DFT results

- LaAlO3(0001) (R-3c)/Sr2Ge(100) (Pnma) junction: r²SCAN+rVV10 with HSE06 band edges valence offset (film less substrate) -4.87 eV, conduction offset (film less substrate) -0.413 eV
- F-43m ZnS(110) on Fm-3m CaF2(110), fit 2: r²SCAN+rVV10 work of separation 0.390 J/m², shortest distance across 1.95 Å, interface dipole 2.20 eV